First-principles data

- L12 FePt3 [Pm-3m], Zr-on-Fe substitution, 1/8 substitution: TM (remark: not the ground state; doubtful: it includes the strain energy of another functional's geometry) substitutional energy -3.1 eV
- CoPt4Ni [P4/mmm], (110) surface, 3.8 Å film: r2SCAN surface energy γ 2.3 J/m2
- HfTiNbSi6 [Imm2], (110) surface, 4.6 Å thick film: r2SCAN (remark: doubtful) D(E) averaged from about 0.2 eV below to about 0.2 eV above E_F 0.437 states/eV per atom
- L12 TaRh3, (111) surface, 17.8 Å thick film: WC D(E) averaged from about 0.2 eV below to about 0.2 eV above E_F 0.744 states/eV per atom
- Pd8Cu2In [C2/m], (100) surface, 6.6 Å film: r2SCAN mean distance to the closest neighbouring atom 2.598 Å, slab thickness d between the centres of the outermost atoms 5.484 Å, closest atom–atom distance 2.513 Å
- AuRhO2 [P6_3/mmc], neutral antisite Au on the Rh sublattice, 32 atoms per supercell, pure elements as reference: SevenNet-l3i5+D3(BJ) (machine-learned potential) defect formation energy 2.5 eV
- wurtzite AlN [P63mc], Li substituting for Al, 1 in 36: LDA theoretical widest band gap in the vicinity of the Fermi level 3.908 eV, theoretical ε(lowest unoccupied) − ε(highest occupied) 0.000 eV; vs experimental value: undoped AlN (2H, P63mc): band gap = 6.2 eV (direct)
- Sr3Au9Ag2 [C2/m], Ga-on-Au substitution (8-fold site), 1/18 substitution: PBEsol substitutional energy -0.2 eV
- BaSr3S4 [Cmmm], neutral S vacancy (next to 2 Ba and 4 Sr), 48-atom cell: PBEsol (remark: doubtful: the moment doesn't fit the electron count, so bands are partly filled on this k-mesh) net μ_spin per cell 0.862 μB, largest atomic spin magnetic moment 0.023 μB
- Fe4RhNi3 [Pmma], Pd-on-Ni substitution (site 3 of 3), 1/12 substitution: r2SCAN D(E) averaged from about 0.4 eV below to about 0.4 eV above E_F 0.744 states/eV per atom, spin polarization near the Fermi level -56.65 %, net μ_spin per cell 56.2 μB, largest atomic spin magnetic moment 3.023 μB
- La2Cu3Al [P6_3/mmc]: vdW-DF3-opt1 (remark: doubtful: it includes the strain energy of another functional's geometry) ΔH_f -0.3 eV per atom
- Zr2TiAl3 [P6_3/mmc]: r2SCAN a-axis lattice constant 5.413 Å, c-axis length 8.701 Å